Simulation summary

crystal  symmetry  functional  remark  photon energy at which absorption reaches 1 per μm [eV]
MgGa₂Se₂S₂  R3̄m  r2SCAN+rVV10 with independent particles and HSE06's gap, where absorption reaches 1 per μm  1.32 eV above the gap  2.35
Mg₂HgTe₃  Imm2  r2SCAN+rVV10 with independent particles and r2SCAN+rVV10's gap, where absorption reaches 1 per μm  -  1.76
Ba₂ThS₆  P4₂/nmc  r2SCAN+rVV10 with independent particles and HSE06's gap, where absorption reaches 1 per μm  by direct transitions alone, 0.37 eV above the indirect gap  2.65
SnSbSe2Cl  R3m  r2SCAN+rVV10 with independent particles and HSE06's gap, where absorption reaches 1 per μm  by direct transitions alone, 0.03 eV above the indirect gap  1.20